DFT results

PBEsol run on Si: silicon with 3 Au added and 1 Si removed, in charge state −1, structure dd8cf4 finished: ΔE vs. initial structure = -0.60 eV